We ran r2SCAN on r2SCAN+rVV10 geometries on a C atom (bonded to 2 H, N and C; one of 4 alike) of intact adsorbed Hf(NEtMe)4 on bare Cu(111) (coverage 0.67 per nm²) and found that its Bader charge of C (ground state) is 0.37 e, its Bader charge of C (with the core hole, counting its charge) is -0.74 e, its adsorbate's gain of Bader electrons with the core hole (which overstates the charge transfer) is 0.43 and its range of the initial-state C 1s shifts over the like atoms (highest less lowest) is 0.36 eV.

We ran r2SCAN+rVV10 on the band of the O-H stretch of hydrogen-bonded OH bonded to Ga and In (the lower in wavenumber of 2 such; one mode per cell) at the reacting site after the step O-H* + WF6 → O-WF5* + HF on amorphous InGaZnO4 with 6.9 OH per nm² (1.2 nm² cell) (remark: such values missed their lab check in r2SCAN+rVV10; one small patch, and a learned potential made the glass; the product may have lower forms; rough for a hydrogen-bonded group) and found that its anharmonic wavenumber (Morse estimate) is 2984 cm-1.